When gaseous InCpCl2⁻ (doublet, rearranged, anion of: dichloro(cyclopentadienyl)indium) is calculated with ωB97X-D3(BJ), the minimum In-C distance is 2.315 Å and the minimum In-Cl distance is 2.450 Å. When gaseous InCpMe (name: (cyclopentadienyl)(methyl)indium) is calculated with ωB97X-D3(BJ), the minimum center–ligand bond length r(In–C) is 2.233 Å, the longest center-to-ligand In–C distance is 2.694 Å and the angle between the In–C bond and the In–Cp centroid vector is 111 deg. When gaseous In(allyl)2 (name: bis(allyl)indium) is calculated with ωB97X-D3(BJ), the minimum center–ligand bond length r(In–C) is 2.232 Å, the longest center-to-ligand In–C distance is 3.644 Å and the allyl-In-allyl angle is 94 degrees. When gaseous InMe3(NMe3)⁻ (doublet, in loosely held pieces, anion of: trimethyl(trimethylamine)indium) is calculated with ωB97X-D3(BJ) (remark: the ion is at best metastable), the minimum In-C distance is 2.228 Å and the indium–nitrogen distance is 4.866 Å. When gaseous InMeF(dmp) (name: (3-dimethylaminopropyl)fluoro(methyl)indium) is calculated with ωB97X-D3(BJ), the minimum center–ligand bond length r(In–C) is 2.134 Å, the longest center-to-ligand In–C distance is 2.151 Å, the indium–fluorine distance is 2.014 Å, the indium–nitrogen distance is 2.338 Å, the angle between two In–C bonds is 142 deg and the smallest C–In–F bond angle is 106 deg. When gaseous InMe3(PMe3)⁻ (doublet, in loosely held pieces, anion of: trimethyl(trimethylphosphine)indium) is calculated with ωB97X-D3(BJ) (remark: the ion is at best metastable), the minimum In-C distance is 2.230 Å and the indium–phosphorus distance is 5.354 Å.